Calculated properties

- Ag<sub>2</sub>Y<sub>5</sub>Sb in I4/mcm: r2SCAN electron population outside the atomic regions per formula unit 0.33
- Rb10Au4S in R-3m: r2SCAN electron population outside the atomic regions per formula unit 0.12
- YMg9Zn3 in C2/m: r2SCAN electron population outside the atomic regions per formula unit 0.55
- BiBa<sub>2</sub> in P4/nmm: r2SCAN+rVV10 electron population outside the atomic regions per formula unit 0.17